DFT results

Within r2SCAN+rVV10 with HSE06 band edges, a V(110) coating on polar orthorhombic hafnia-type ZrO2(210) is found to have an electron barrier of 1.15 eV. cubic MgO(100) with a cubic Ir2P(100) overlayer, lattice match 2 was studied in r2SCAN+rVV10 with HSE06 band edges (remark: this method failed a lab check: a barrier's change between two metals on one substrate), where its electron barrier equals 3.02 eV and its hole barrier equals 3.67 eV. Within r2SCAN+rVV10 with HSE06 band edges, a Ti(0001) coating on LaScO3(100) is found to have an electron barrier of 1.15 eV. Within r2SCAN with HSE06 band edges, the LaGe/Ge(001) contact is found to have an electron barrier of 0.412 eV and a hole barrier of 0.240 eV. Within r2SCAN with HSE06 band edges, the Nb/InGaAs2(001) contact (remark: this method failed a lab check: a barrier's change between two contacts on one III–V crystal; this method failed a lab check: a barrier's change between two nitrides or other such compounds on Si or Ge) is found to have an electron barrier of -0.0192 eV and a hole barrier of 0.538 eV. Within r2SCAN+rVV10 with HSE06 band edges, P-3m1 SiTe2(0001) on P63/mmc BN(0001), fit 2 (remark: this method failed a lab check: a barrier's change between two metals on one substrate) is found to have an electron barrier of 3.63 eV and a hole barrier of 1.89 eV. Within r2SCAN+rVV10 with HSE06 band edges, tetragonal GeO2(110) with a cubic Fe(110) overlayer, lattice match 2 (remark: this method failed a lab check: a barrier's change between two metals on one substrate) is found to have an electron barrier of 0.519 eV and a hole barrier of 3.23 eV. Within r2SCAN+rVV10 with HSE06 band edges, Pm-3m LaZn(110) on R-3m Cs2O(0001) (remark: this method failed a lab check: a barrier's change between two metals on one substrate) is found to have an electron barrier of 1.67 eV and a hole barrier of 0.595 eV. Within r2SCAN+rVV10 with HSE06 band edges, cubic SiGe(110) with a tetragonal WSi2(110) overlayer, lattice match 2 (remark: this method failed a lab check: a barrier's change between two metals on one substrate) is found to have an electron barrier of 0.856 eV and a hole barrier of 0.153 eV. Within r2SCAN+rVV10 with HSE06 band edges, Fd-3m LaNi2(111) on Fm-3m CaF2(111) (remark: this method failed a lab check: a barrier's change between two metals on one substrate) is found to have an electron barrier of 2.28 eV and a hole barrier of 7.21 eV. Within r2SCAN+rVV10 with HSE06 band edges, orthorhombic AlGaN2(010) [wurtzite (10-10)] with a hexagonal Ti(10-10) overlayer, lattice match 2 (remark: this method failed a lab check: a barrier's change between two metals on one substrate) is found to have an electron barrier of 1.74 eV and a hole barrier of 2.65 eV. rhombohedral BaTiF6(11-20) with a cubic CoSi2(111) overlayer was studied in r2SCAN+rVV10 with HSE06 band edges (remark: this method failed a lab check: a barrier's change between two metals on one substrate), where its electron barrier equals 0.626 eV and its hole barrier equals 6.01 eV. a Cu(100) contact to 1L-PtTe2 was studied in r2SCAN+rVV10 with HSE06 band edges (remark: this method failed a lab check: a barrier's change between two contacts, against spectra), where its electron barrier equals 0.847 eV and its hole barrier equals -0.196 eV. Within r2SCAN with HSE06 band edges, the CaSi/In2AsP(001) contact (remark: this method failed a lab check: a barrier's change between two contacts on one III–V crystal; this method failed a lab check: a barrier's change between two nitrides or other such compounds on Si or Ge) is found to have an electron barrier of -0.454 eV and a hole barrier of 1.21 eV. Within r2SCAN+rVV10 with HSE06 band edges, cubic ZnS(110) with a hexagonal Ti(10-11) overlayer (remark: this method failed a lab check: a barrier's change between two metals on one substrate) is found to have an electron barrier of 1.00 eV and a hole barrier of 2.40 eV. As measured, Ti on ZnS has a Schottky barrier for electrons of 1.1 eV (300 K). Within r2SCAN+rVV10 with HSE06 band edges, cubic SrO(100) with a cubic Th(100) overlayer (remark: this method failed a lab check: a barrier's change between two metals on one substrate) is found to have an electron barrier of 0.151 eV and a hole barrier of 4.62 eV.